Simulation summary

crystal  space group  method  computed smallest direct gap from G0W0 with spin-orbit coupling [eV]  computed Eg,dir − Eg (G0W0+SOC) [eV]
ZnGaAsS  R3m  G₀W₀@r2SCAN (with r2SCAN's spin-orbit coupling added)  2.05  0.00